First-principles data

Task: estimate the HSE06 result for the MgCdZnSe3 (010) surface in Imm2, no. 44 (film 4.2 angstroms in thickness).
Answer: calculated smallest direct gap 3.175 eV

Q: What does HSE06 give for InGaAlP3 in Cc?
A: The calculated smallest direct gap is 2.580 eV.

Q: What does r²SCAN+D3(BJ) give for a free-standing 2D crystal of SrTl2O2 in R-3m, no. 166 (2 layers thick)?
A: The calculated smallest direct gap is 2.365 eV.

Q: What does HSEsol give for a (11-20)-oriented film of SrIn2SnO6 (around 11 Å in thickness, indices relative to the ordered structure's axes, outermost O exchanged for S)?
A: The calculated smallest direct gap is 2.660 eV.

Task: estimate the HISS result for the SrZn2F6 (010) surface in C2/m, no. 12 (film 8.0 angstroms in thickness).
Answer: calculated smallest direct gap 7.900 eV

Task: estimate the HISS result for the (11-20) surface of Sr2Ag2PBi in P3m1 (6.9 Å film).
Answer: calculated smallest direct gap 1.713 eV

Task: estimate the r²SCAN+D4 result for the K2SiH6 (11-20) surface in P-3m1, no. 164 (film 7.9 angstroms in thickness).
Answer: calculated smallest direct gap 1.873 eV

Q: What does HSE12 give for the (100) surface of AgHg2BSe4 in I-4 (8.6 Å film)?
A: The calculated smallest direct gap is 1.929 eV.

Q: What does HSE06 give for the Sr2OTe (110) surface in Cmcm, no. 63 (film 16.2 angstroms in thickness)?
A: The calculated smallest direct gap is 2.424 eV.

Task: estimate the r²SCAN+rVV10 result for a free-standing 2D crystal of TaMoReSe6 in Cm, no. 8 (3 layers thick).
Answer: calculated smallest direct gap 0.998 eV

Q: What does HISS+SOC give for the LiScPdSn (110) surface in F-43m, no. 216 (film 9.1 angstroms in thickness) (remark: doubtful: the gap is so narrow that the bands may be crossed or inverted)?
A: The calculated smallest direct gap is 0.130 eV.

Q: What does sX-LDA give for a free-standing 2D crystal of CoAsO4 in C2/m, no. 12 (2 layers thick)?
A: The calculated smallest direct gap is 5.266 eV.

Task: estimate the r2SCAN result for the Pb4CdS5 (001) surface in Immm, no. 71 (film 10.3 angstroms in thickness) (remark: doubtful: the gap is so narrow that the bands may be crossed or inverted).
Answer: calculated smallest direct gap 0.500 eV

Q: What does HISS give for the Li2O (311) surface in Fm-3m, no. 225 (film 5.5 angstroms in thickness)?
A: The calculated smallest direct gap is 4.164 eV.

Q: What does HSE06 give for the LiCdPSe4 (100) surface in I-4, no. 82 (film 6.2 angstroms in thickness)?
A: The calculated smallest direct gap is 3.140 eV.

Q: What does HSE06+D3(BJ) give for a sheet of Zr4S5SeTe2 in Pm (2 layers)?
A: The calculated smallest direct gap is 0.594 eV.